crystal; symmetry; method; remark; result
CdZnHgMgTe4; Cm; PET-OMat-S (machine-learned potential); -; "G_VRH 14.51 GPa; VRH-averaged elastic modulus E 38.35 GPa; maximum zone-centre phonon frequency ω_max of the modelled cell 245.0 1/cm; mixing enthalpy with respect to Cm MgHgZn2Te4 and Cm MgHgCd2Te4 4.682 meV atom⁻¹; Hill-averaged Poisson ratio 0.321; polycrystalline longitudinal elastic wave velocity v_l 3.157 km s⁻¹"
V2NiSi; P4/mmm; SevenNet-l3i5 (machine-learned potential); doubtful: the cell is unstable against strain in DFT; "G_VRH 59.80 GPa; VRH-averaged elastic modulus E 163.3 GPa; C11 242.2 GPa; C12 198.3 GPa; C13 158.5 GPa; C33 306.0 GPa"
Zn3AsI3; Pm; PET-OMAD-S (machine-learned potential); -; "G_VRH 14.88 GPa; VRH-averaged elastic modulus E 37.50 GPa; Hill-averaged Poisson ratio 0.260; polycrystalline longitudinal elastic wave velocity v_l 2.992 km s⁻¹; shear sound speed (polycrystalline) 1.703 km s⁻¹; Debye temperature from elastic constants 181.1 K"
Mg3CdGe8 (magnesium cadmium germanide); R-3m; MACE-MPA-0 (machine-learned potential); -; "G_VRH 16.39 GPa; VRH-averaged elastic modulus E 44.35 GPa; C11 75.09 GPa; C12 33.38 GPa; C13 40.56 GPa; C33 73.34 GPa"
Cs2LiAlCl6 (cesium lithium aluminum chloride); Fm-3m; PET-OMAD-S+D3(BJ) (machine-learned potential); -; "G_VRH 16.99 GPa; VRH-averaged elastic modulus E 42.68 GPa; C11 44.20 GPa; C12 21.56 GPa; C44 22.31 GPa; Hill-averaged Poisson ratio 0.256"
In5AsSb4; I-4; SevenNet-0 (machine-learned potential); -; "G_VRH 12.62 GPa; VRH-averaged elastic modulus E 34.10 GPa; C11 52.96 GPa; C12 29.57 GPa; C13 31.50 GPa; C33 51.63 GPa"
Au2Sr2PAs; P-6m2; DFT (PBEsol); -; "G_VRH 38.09 GPa; VRH-averaged elastic modulus E 96.25 GPa; C11 155.7 GPa; C12 65.02 GPa; C13 33.26 GPa; C33 81.17 GPa"
Mo2TaNbC4 (molybdenum tantalum niobium carbide); Pmmm; PET-OMAD-S (machine-learned potential); -; "G_VRH 146.8 GPa; VRH-averaged elastic modulus E 380.0 GPa; Hill-averaged Poisson ratio 0.295; polycrystalline longitudinal elastic wave velocity v_l 7.079 km s⁻¹; shear sound speed (polycrystalline) 3.819 km s⁻¹; Debye temperature from elastic constants 577.8 K"